Q: What does HSE06 give for AgHg2GaS4 (space group I-42m)?
A: The calculated least direct gap is 1.19 eV, the calculated band gap with spin-orbit coupling is 1.18 eV and the calculated least direct gap with spin-orbit coupling is 1.18 eV.

Q: What does HSE06 give for Ge4SiS6 (space group Cc)?
A: The calculated least direct gap is 2.32 eV and the calculated band gap with spin-orbit coupling is 2.16 eV.

Q: What does HSE06 give for BaAg2SnF8 (space group P2/m)?
A: The calculated least direct gap is 3.44 eV, the calculated band gap with spin-orbit coupling is 3.38 eV and the calculated least direct gap with spin-orbit coupling is 3.38 eV.

Task: estimate the r2SCAN result for KLiPuO3 (space group P21/m).
Answer: calculated least direct gap 0.92 eV and calculated band gap with spin-orbit coupling 0.68 eV

Q: What does HSE06 give for BaGeF4 (space group P4/nmm)?
A: The calculated least direct gap is 5.15 eV and the calculated band gap with spin-orbit coupling is 5.15 eV.

Q: What does r2SCAN give for Sr2NpN3 (space group Cmc21)?
A: The calculated least direct gap is 0.85 eV and the calculated band gap with spin-orbit coupling is 0.74 eV.

Task: estimate the HSE06 result for AgBiMo2O8 (space group I-4).
Answer: calculated least direct gap 3.54 eV, calculated band gap with spin-orbit coupling 2.95 eV and calculated least direct gap with spin-orbit coupling 3.05 eV

Q: What does HSE06 give for Cs2Zn(N3)4 (space group Pca21)?
A: The calculated least direct gap is 5.30 eV and the calculated band gap with spin-orbit coupling is 5.29 eV.

Task: estimate the HSE06 result for Li4Sr3Si2N6 (space group C2/m).
Answer: calculated least direct gap 3.24 eV and calculated band gap with spin-orbit coupling 3.21 eV

Task: estimate the r2SCAN+rVV10 result for NaLiSnBr4 (space group Imma).
Answer: calculated least direct gap 3.11 eV and calculated band gap with spin-orbit coupling 2.81 eV

Task: estimate the HSE06 result for Ca6N3HBr2 (space group P-3m1).
Answer: calculated least direct gap 3.31 eV and calculated band gap with spin-orbit coupling 3.31 eV

Task: estimate the HSE06 result for CrTi3(PO4)6 (space group R3).
Answer: calculated least direct gap 1.45 eV and calculated band gap with spin-orbit coupling 1.39 eV

Q: What does HSE06 give for Mg2ScCr3Se8 (space group R-3m)?
A: The calculated least direct gap is 2.19 eV.

Task: estimate the r2SCAN+rVV10 result for C17H13BF2N2O (space group P-1).
Answer: calculated least direct gap 1.95 eV

Task: estimate the HSE06 result for Ag2Zn2Cl7 (space group C2/m).
Answer: calculated least direct gap 0.62 eV

Q: What does HSE06 give for FrNaS (space group P4/nmm)?
A: The calculated least direct gap is 3.14 eV, the calculated band gap with spin-orbit coupling is 2.95 eV and the calculated least direct gap with spin-orbit coupling is 3.06 eV.

Q: What does r2SCAN+U give for KPuTiO6 (space group P-31c)?
A: The calculated least direct gap is 2.02 eV and the calculated band gap with spin-orbit coupling is 1.63 eV.

Q: What does HSE06 give for Cs2BeS2 (space group P21/c)?
A: The calculated least direct gap is 3.98 eV and the calculated band gap with spin-orbit coupling is 3.85 eV.

Task: estimate the GW (G0W0@HSE06) result for BaPt2P3 (space group P21/c).
Answer: calculated least direct gap 0.95 eV, quasiparticle weight at valence top 0.76, quasiparticle weight at conduction bottom 0.78, calculated band gap with spin-orbit coupling 0.53 eV and calculated least direct gap with spin-orbit coupling 0.95 eV

Q: What does HSE06 give for Cs5AsS4Br2 (space group Amm2)?
A: The calculated least direct gap is 3.40 eV and the calculated band gap with spin-orbit coupling is 3.37 eV.

Q: What does HSE06 give for SrCaMn(PO4)2 (space group P-1)?
A: The calculated least direct gap is 5.53 eV.

Task: estimate the HSE06 result for orthorhombic KGdF4.
Answer: calculated least direct gap 9.49 eV

Task: estimate the HSE06 result for CsTl2LaCl6 (space group R3).
Answer: calculated least direct gap 5.35 eV, calculated band gap with spin-orbit coupling 4.77 eV and calculated least direct gap with spin-orbit coupling 4.95 eV

Task: estimate the r2SCAN result for RbTlF2 (space group Pmc21).
Answer: calculated least direct gap 3.33 eV and calculated band gap with spin-orbit coupling 3.15 eV

Q: What does HSE06 give for Bi(TeO3)F (space group P21/m)?
A: The calculated least direct gap is 4.59 eV, the calculated band gap with spin-orbit coupling is 4.03 eV and the calculated least direct gap with spin-orbit coupling is 4.15 eV.

Task: estimate the HSE06 result for Gd3NSe3 (space group Pnma).
Answer: calculated least direct gap 1.86 eV

Q: What does HSE06 give for TlSrSeI (space group R3m)?
A: The calculated least direct gap is 3.11 eV, the calculated band gap with spin-orbit coupling is 2.88 eV and the calculated least direct gap with spin-orbit coupling is 2.88 eV.

Q: What does HSE06 give for Sr6AsS4 (space group Cmcm)?
A: The calculated least direct gap is 0.30 eV.

Q: What does HSE06 give for C7H5LaO7S (space group P-1)?
A: The calculated least direct gap is 4.25 eV and the calculated band gap with spin-orbit coupling is 4.26 eV.

Task: estimate the HSE06 result for CuMn3Br8 (space group C2/m).
Answer: calculated least direct gap 1.36 eV

Q: What does r2SCAN give for K2TeO4 (space group Fddd)?
A: The calculated least direct gap is 3.55 eV and the calculated band gap with spin-orbit coupling is 3.49 eV.

Q: What does HSE06 give for CoPaUS4 (space group P-1)?
A: The calculated least direct gap is 0.40 eV.